DFT results

Within GGA-PBEsol, HfN2V [P-6m2] is found to have a density of 10.72 g/cm³, a mean distance to the nearest neighbour of 2.128 Å, a lattice constant a of 2.943 Å, a lattice constant c of 5.316 Å and a mean distance from the V site to its 6 nearest neighbours of 2.098 Å.

NiO6Sr2W [P4/mbm] was studied in SCAN (remark: doubtful: the average over energy may be far from the value at the Fermi level itself, and can even change the other way), where its density of states within about 0.4 eV of the Fermi level equals 0.084 states/eV per atom.

AsBiK2S6Sn [P3] (biaxial ε∥ = +1%, (0001) plane) was studied in r²SCAN, where its volume equals 27.5 Å³ per atom.

Within GGA-PBE, Tb5Fe19B6 [P6/mmm] is found to have an energy of formation of -0.25 eV per atom.